Computed values

r²SCAN with HSE06 band edges gives an erbium self-interstitial (Er(i)) in ErCuS2 in Pnma a N_unpaired (excluding 4f, q = +3) of 0.00, a N_unpaired (excluding 4f, q = +2) of 1, a N_unpaired (excluding 4f, q = +1) of 0.00 and a N_unpaired (excluding 4f, q = 0) of 1.
HSE06 predicts that the hafnium–vacancy complex (Hf(In)–V(Ga)) in IGZO (InGaZnO4) in P2/m (compositionally ordered alloy) (remark: Hf_In–v_Ga(+2) can rearrange into a lower defect; the host may rearrange around Hf_In–v_Ga(+2); Hf_In–v_Ga can rearrange into a lower defect; the host may rearrange around v_Ga(0); v_Ga can rearrange into a lower defect) has a pair binding energy for (Hf(In)–V(Ga))^{2+} formed from Hf(In)^{1+} + V(Ga)^{0} + h⁺ (energy cost of separating the pair) of 0.79 eV.
HSE06 gives S on Bi's site in Bi2Se2S in Pnma (site 4c at 0.01 0.25 0.17) a (1-/1+) level relative to the valence band maximum of 0.64 eV and a (1-/1+) level's depth below the conduction band minimum of 0.90 eV.
r²SCAN+rVV10 predicts that a configurationally random alloy of Sr0.244Pb0.756Se in Fm-3m has a ΔH_f of -1.08 eV/atom.
r²SCAN+rVV10 with HSE06 band edges predicts that a sulfur self-interstitial (S(i)) in 2H-tin disulfide in P-3m1 (remark: further charges may be stable) has a no-phonon line energy for hole trapping by the defect in charge state +1 of 1.34 eV, a reorganisation energy λ for hole capture by a centre of charge +1 of 1.14 eV, an average vibrational quantum for hole capture by a center of charge +1 of 11 meV, a Huang–Rhys factor (lower bound) for hole capture in the +1 charge state of 104.8 and a classical barrier for nonradiative hole capture in charge state +1 of 0.01 eV.
r²SCAN with HSE06 band edges predicts that a hydrogen interstitial defect (H(i)) in Ga3AlN4 in Pm (in the growth limit that most favours this defect) has an energy of defect formation with the Fermi level at the gap centre of 2.03 eV.
HSE06 gives a (001) slab of AsSe2 in C2 (Se termination above AsSe, from the bulk band edges) an electron affinity of 3.65 eV.
r2SCAN predicts that a (100) slab of NdCoSi3 in I4mm (NdCoSi3 termination above NdCoSi3) has a γ_surf of 1.29 J/m2.
r2SCAN predicts that a (110) slab of NiGaGe in F-43m (a half layer of NiGaGe termination above NiGaGe) has a mean in-plane tensile surface stress of 1.2 N/m.
r²SCAN with HSE06 band edges gives a vacancy on the tin sublattice (V(Sn)) in strontium stannate (SrSnO3) in Cmcm a (4-/3-) level relative to the valence band maximum of 2.90 eV and a (4-/3-) level's depth below the conduction band minimum of 1.23 eV.
HSE06 gives a (100) slab of cesium chromate (Cs2CrO4) in Pnma (Cs termination above 2 O, O, Cr and O, from the bulk band edges) an electron affinity of 2.30 eV.
r2SCAN predicts that the Cu–V antisite pair in ilmenite-type CuVO3 in R-3 (charge: 0) has a formation energy of a pair of neighbouring anti-site defects of 1.80 eV.
r²SCAN with HSE06 band edges predicts that a vacancy on the iridium sublattice (V(Ir)) in iridium disulfide (IrS2) in Pnma (on the 4c site with fractional coordinates (0.3, 0.25, 0.06)) (remark: further charges may be stable) has a (2-/1-) level relative to the valence band maximum of 0.87 eV, a (2-/1-) level's depth below the conduction band minimum of 0.26 eV, a (3-/2-) level relative to the valence band maximum of 1.11 eV and a (3-/2-) level's depth below the conduction band minimum of 0.02 eV.
r2SCAN predicts that the (001) surface of CuFe2InSe4 in I-42m (ending in half a plane of Fe over 2 Se) has a sphere-integrated magnetic moment of the topmost iron atoms of 3.20 μB.
r²SCAN+rVV10 predicts that the (0001) surface of InTe in P63/mmc (ending in Te over In) has a cleavage energy per unit area of 15.0 meV Å⁻² and a mean in-plane tensile surface stress of 0.0 N/m.
r²SCAN with HSE06 band edges predicts that Ge on As's site in LiAsSe2 in Cc has a PL FWHM (300 K, electron capture, initial charge 0) of 0.27 eV.